Computed values

Formula; Symmetry; Case; Method; Average DOS within approximately ±0.4 eV of the Fermi level [states/eV per atom]
HfPd2In; P4/mmm; -; WC; 0.501
Sr4Ga3Ge; Pmm2, #25; neutral O_i center, supercell of 32 atoms; HSE06; 0.441